Task: estimate the r2SCAN result for TiNbAlC (P-6m2).
Answer: 450 nm reflectance 47 %, 550 nm reflectance 42 %, 633 nm reflectance 46 % and 650 nm reflectance 47 %

Task: estimate the r2SCAN result for ScTiCo (P4/nmm).
Answer: 450 nm reflectance 54 %, 550 nm reflectance 44 %, 633 nm reflectance 50 % and 650 nm reflectance 52 %

Q: What does r2SCAN give for cubic PuAl3?
A: The 450 nm reflectance is 53 %, the 550 nm reflectance is 55 %, the 633 nm reflectance is 54 % and the 650 nm reflectance is 54 %.

Task: estimate the r2SCAN result for Sr2Au4Ga3Ge (P-4m2).
Answer: 450 nm reflectance 64 %, 550 nm reflectance 68 %, 633 nm reflectance 68 % and 650 nm reflectance 68 %

Task: estimate the r²SCAN+rVV10 result for Rb2Zn5Sb4 (Cmcm).
Answer: 450 nm reflectance 50 %, 550 nm reflectance 43 %, 633 nm reflectance 44 % and 650 nm reflectance 44 %

Q: What does r2SCAN give for La2Pt3 (Immm)?
A: The 450 nm reflectance is 44 %, the 550 nm reflectance is 44 %, the 633 nm reflectance is 47 % and the 650 nm reflectance is 47 %.

Task: estimate the r2SCAN result for Sr2Mg2Zn3 (C2/m).
Answer: 450 nm reflectance 66 %, 550 nm reflectance 71 %, 633 nm reflectance 74 % and 650 nm reflectance 74 %

Task: estimate the r2SCAN result for BaRh2GaAs (I4mm).
Answer: 450 nm reflectance 44 %, 550 nm reflectance 42 %, 633 nm reflectance 51 % and 650 nm reflectance 53 %

Q: What does r2SCAN give for Mg5PdIn6 (Immm)?
A: The 450 nm reflectance is 80 %, the 550 nm reflectance is 79 %, the 633 nm reflectance is 74 % and the 650 nm reflectance is 73 %.

Q: What does r2SCAN give for Ni2RhAl3 (P4/mmm)?
A: The 450 nm reflectance is 40 %, the 550 nm reflectance is 41 %, the 633 nm reflectance is 49 % and the 650 nm reflectance is 52 %.

Task: estimate the r2SCAN result for Ni2RhPt3 (P4/mmm).
Answer: 450 nm reflectance 66 %, 550 nm reflectance 70 %, 633 nm reflectance 73 % and 650 nm reflectance 73 %

Q: What does r2SCAN give for BaAg2SnGe (I4mm)?
A: The 450 nm reflectance is 48 %, the 550 nm reflectance is 43 %, the 633 nm reflectance is 43 % and the 650 nm reflectance is 42 %.

Task: estimate the r2SCAN result for Rh6AuGa5 (Cmmm).
Answer: 450 nm reflectance 50 %, 550 nm reflectance 50 %, 633 nm reflectance 51 % and 650 nm reflectance 51 %

Q: What does r2SCAN give for Ca2Pd3GaAl4 (P-4m2)?
A: The 450 nm reflectance is 63 %, the 550 nm reflectance is 69 %, the 633 nm reflectance is 72 % and the 650 nm reflectance is 72 %.

Q: What does r2SCAN give for ZrRh4Zn3 (R-3m)?
A: The 450 nm reflectance is 51 %, the 550 nm reflectance is 50 %, the 633 nm reflectance is 53 % and the 650 nm reflectance is 53 %.

Task: estimate the r2SCAN result for ZrNbIn2 (P4/mmm).
Answer: 450 nm reflectance 44 %, 550 nm reflectance 45 %, 633 nm reflectance 49 % and 650 nm reflectance 49 %